Calculated properties

crystal  system  functional  remark  result
aniline adsorbed on bare β-Si3N4(0001)  coverage 0.67 per nm², intact  rev-vdW-DF2//r2SCAN+rVV10  not checked against measurements; the surface is metastable, as it has a lower form  adsorption energy (negative if bound) -3.81 eV
Zr(NEtMe)4 adsorbed on Si(111), with one CH3 on each top Si atom  coverage 0.65 per nm², intact  ωB97M-V//r2SCAN+rVV10  not checked against measurements  adsorption energy (negative if bound) -0.76 eV
Si(CH₃)₃(N(C(CH₃)(NCH₃))(CH₃))(ads) on ruthenium (0001)  -  r2SCAN+rVV10//rev-vdW-DF2  the same calculation in rev-vdW-DF2 missed its lab check  adsorption energy (negative if bound) -2.45 eV; formation energy (against CH4(g), NH3(g), SiH4(g) and H2(g)) 3.14 eV
CF₂ on chlorine-terminated monoclinic HfO₂(1̄11) with terminal and bridging Cl densities of 2.3 and 6.9 per nm²  coverage 0.76 per nm², intact  HSE06-D3//r2SCAN+rVV10  not checked against measurements; at best metastable, as a reacted form is lower in r2SCAN+rVV10  adsorption energy (negative if bound) -0.30 eV
InMe3 on the adsorbate-free Ta(110) surface  coverage 0.81 per nm², intact  rev-vdW-DF2  the same calculation in r2SCAN+rVV10 missed its lab check; at best metastable, as a reacted form is lower in r2SCAN+rVV10  adsorption energy (negative if bound) -2.05 eV
PH₃ adsorbed on low-cristobalite SiO₂(101) with a surface F density of 4.9 nm⁻²  coverage 0.61 per nm², intact  RPBE-D3//r2SCAN+rVV10  not checked against measurements  adsorption energy (negative if bound) -0.21 eV
[Al(N(CH₃)₂)2I] adsorbed on a γ-TiAl(110) slab terminated by Al atoms  -  optB88-vdW//rev-vdW-DF2  the same calculation in rev-vdW-DF2 missed its lab check  adsorption energy (negative if bound) -2.95 eV; formation energy (against Al(s), CH4(g), NH3(g), HI(g) and H2(g)) -0.96 eV
Mo(CH2CHCH2)Cp(CO)2 adsorbed on Mo(110) precovered with 4.6 H per nm²  1.75 nm² cell  r2SCAN+rVV10//rev-vdW-DF2  the same calculation in rev-vdW-DF2 missed its lab check on clean surfaces; a bond is so stretched that an adsorbate may be little more than its pieces; an adsorbed state may be short-lived  adsorption energy (negative if bound) -5.74 eV
hexafluoroacetylacetone (enol) adsorbed on bare Rh(111)  coverage 1.01 per nm², intact  rev-vdW-DF2  the same calculation in r2SCAN+rVV10 missed its lab check  adsorption energy (negative if bound) -1.89 eV
NO on the clean Ti-terminated TiN(111) surface  coverage 1.08 per nm², intact  r2SCAN+rVV10  this method missed its lab check; the slab's magnetism is unchecked; the slab's magnetism is probably much exaggerated  adsorption energy (negative if bound) -5.47 eV
XeF2 adsorbed on bare monoclinic ZrO2(-111)  coverage 0.75 per nm², intact  rev-vdW-DF2//r2SCAN+rVV10  not checked against measurements; at best metastable, as a reacted form is lower in r2SCAN+rVV10  adsorption energy (negative if bound) -0.74 eV
octafluorocyclobutane adsorbed on bare NiAl(110)  coverage 1.08 per nm², intact  r2SCAN+rVV10  this method missed its lab check  adsorption energy (negative if bound) -0.32 eV
CH₃ adsorbed on the Ir(111)(2×2)-O surface with O in fcc hollows at 1/4 ML  coverage 0.98 per nm², intact  r2SCAN+rVV10  not checked against measurements  adsorption energy (negative if bound) -2.27 eV
SiH₃ on an amorphous Al₂O₃ film surface with [OH] = 7.2 nm⁻²  coverage 0.90 per nm², intact  ωB97M-V//r2SCAN+rVV10  not checked against measurements; one small patch, and a learned potential made the glass; the surface is metastable, as it has a lower form  adsorption energy (negative if bound) -0.26 eV
CH₃CH(CH₃)NC(CH₃)NC(CH₃)CH₃/CoSi(100) with mixed Co/Si termination  -  optB88-vdW//rev-vdW-DF2  the same calculation in rev-vdW-DF2 missed its lab check  adsorption energy (negative if bound) -2.76 eV; formation energy (against CH4(g), NH3(g) and H2(g)) 5.02 eV
cyclo[CH(SiH₃)CHCHCHCH]* on Co/Si-terminated CoSi₂(110)  -  optB88-vdW//rev-vdW-DF2  the same calculation in rev-vdW-DF2 missed its lab check  adsorption energy (negative if bound) -1.37 eV; formation energy (against SiH4(g), CH4(g) and H2(g)) 4.59 eV
RuCp2 adsorbed on bare rutile TiO2(110)  coverage 0.87 per nm², intact  RPBE-D3//r2SCAN+rVV10  not checked against measurements; depends on the slab's thickness  adsorption energy (negative if bound) -0.79 eV
In(NMe2)3 adsorbed on bare bixbyite In2O3(111)  coverage 0.56 per nm², intact  RPBE-D3//r2SCAN+rVV10  not checked against measurements; counts from the monomer, though the vapour can be largely dimers  adsorption energy (negative if bound) -3.00 eV
acetic acid adsorbed on bare β-Mo2N(001)  coverage 0.69 per nm², intact  r2SCAN+rVV10  this method missed its lab check; the surface is metastable, as it has a lower form  adsorption energy (negative if bound) -1.94 eV
SiCl₂/TaSi₂(101̄2) (Si-terminated)  -  optB88-vdW//rev-vdW-DF2  the same calculation in rev-vdW-DF2 missed its lab check  adsorption energy (negative if bound) -1.97 eV; formation energy (against HCl(g), SiH4(g) and H2(g)) -2.23 eV